crystal & symmetry & system & method & remark & result & lab value \\
\hline
SrLaFeSnO₆ & Pc, No. 7 & Mn at the Fe position, substituted fraction x = 1/4 & GGA-PBEsol & not the ground state & net spin magnetization integrated over the cell 17 μ_B; largest on-site spin moment 3.724 μ_B & - \\
Au2In6Sn & P-3m1 & neutral Au vacancy, 36-atom cell & r²SCAN+D3(BJ) & - & average DOS within approximately ±0.4 eV of the Fermi level 0.348 states/eV per atom & - \\
TiRu₄Al₃ & I4/mmm, No. 139 & neutral Al-site vacancy (site 1 of 2), pure-element reservoirs, 32-atom supercell & GGA-PBEsol & - & ΔEf 5.1 eV & - \\
LaAu₂ZnGa & I4̄m2, No. 119 & - & OFR2 & doubtful: it includes the strain energy of another functional's geometry & enthalpy of formation -0.6 eV atom⁻¹ & - \\
Ca₃YAl₈ & P3m1, No. 156 & Ti at the Ca position (next to 12 Al and 4 Ca), substituted fraction x = 1/9 & DFT-LDA & - & average DOS within approximately ±0.4 eV of the Fermi level 0.561 states/eV per atom & - \\
Al & Immm, No. 71 & substitutional Ir, substituted fraction x = 1/48 & GGA-PBEsol & - & average DOS within approximately ±0.4 eV of the Fermi level 0.401 states/eV per atom & - \\
Ta4Ni5Sn5 & I-4 & neutral Ar interstitial, 28-atom cell, from the pure elements & r²SCAN+rVV10+SOC & doubtful: it includes the strain energy of another functional's geometry & ΔEf 3.9 eV & - \\
CsRbCa2H6 & Fm-3m & - & DFT-LDA & - & reciprocal of the direction-averaged inverse hole effective mass 0.842 m0; G_VRH 22.20 GPa; Young's modulus E in the Hill approximation 52.95 GPa; maximum zone-centre phonon frequency ω_max of the modelled cell 1334 cm-1; ΔE_mix vs. Pm3̄m RbCaH₃ and Pm3̄m CsCaH₃ 0.614 meV/atom; Poisson's ratio (Voigt–Reuss–Hill average) 0.193 & - \\
Ca₃V₂O₈ & C2/m, No. 12 & Sn at the vanadium position, substituted fraction x = 1/8 & HISS & doubtful & theoretical largest eigenvalue gap in the neighborhood of the Fermi level 3.491 eV & undoped Ca3V2O8 (R3c): optical gap 3.5 eV (fundamental absorption boundary, optical absorption) \\
Ca2Pt3CuGa4 & P-4m2 & Ag substituting for Cu, 1 in 4 & r²SCAN & - & energy of substitution 0.1 eV & - \\
K₃NaFe₂O₈ & P3̄m1, No. 164 & Os at the Fe position, substituted fraction x = 1/4 & LDA+U & - & theoretical largest eigenvalue gap in the neighborhood of the Fermi level 1.148 eV; theoretical occupied-unoccupied gap 0.000 eV & - \\
In₂Ga₄P₃As₃ & P1, No. 1 & Cd at the In position (next to 2 As and 2 P), substituted fraction x = 1/4 & AM05 & doubtful: it includes the strain energy of another functional's geometry & energy of substitution 0.6 eV & - \\
LaCu₂GeSi & I4mm, No. 107 & Bi at the Si position, substituted fraction x = 1/5 & DFT-LDA & - & average DOS within approximately ±0.4 eV of the Fermi level 0.248 states/eV per atom & - \\
TiN & - & - & OFR2 & - & average DOS within approximately ±0.4 eV of the Fermi level 0.421 states/eV per atom & - \\
NaAg₂Cl₃ & I4/mmm, No. 139 & (001) face, film 16.4 angstroms in thickness & HSE & - & theoretical bandgap 2.9 eV & - \\
TaNb2Se3 & R32 & - & HSE & - & theoretical bandgap 0.0 eV & - \\
inverse Heusler Fe₂CoGe & - & Mo at the Ge position, substituted fraction x = 1/8 & r²SCAN & doubtful & net spin magnetization integrated over the cell 46.66 μ_B & - \\
Cu₂GeTe₃ & Imm2, No. 44 & (010) face, film 18.8 angstroms in thickness & r²SCAN & - & mean nearest-neighbor separation 2.540 angstrom; distance between the top and bottom atomic planes of the slab 17.17 angstrom; min. internuclear distance 2.490 angstrom & - \\
SrAuAs & I41md & (100) surface, 8.8 Å film & GGA-PBEsol & - & surface formation energy 0.9 J m⁻² & - \\
Hf₉In₂Al & P4/mmm, No. 123 & neutral H in an interstitial position, 24 atoms/cell & GGA-PBEsol & - & average DOS within approximately ±0.4 eV of the Fermi level 0.753 states/eV per atom & - \\
Pd₅CuSe₈ & I4̄m2, No. 119 & neutral C in an interstitial position, 28 atoms/cell & r²SCAN+SOC & - & average DOS within approximately ±0.4 eV of the Fermi level 0.448 states/eV per atom & - \\
BaIrSnGe & P4/nmm, No. 129 & (100) face, film 4.2 angstroms in thickness & DFT-LDA & doubtful & work function φ 3.9 eV & - \\
Ga₃SiCP₃ & Pm, No. 6 & - & PET-OMat-S (machine-learned potential) & - & G_VRH 61.48 GPa; Young's modulus E in the Hill approximation 151.1 GPa; maximum zone-centre phonon frequency ω_max of the modelled cell 567.0 cm-1; Poisson's ratio (Voigt–Reuss–Hill average) 0.229; calculated Vickers hardness (empirical relation) 9.283 GPa; longitudinal wave velocity of the polycrystalline aggregate 6.598 km s⁻¹ & - \\
MoGeO₄ & I4₁md, No. 109 & (110) face, film 6.8 angstroms in thickness & MS1 & doubtful: it includes the strain energy of another functional's geometry & surface formation energy 1.1 J m⁻² & - \\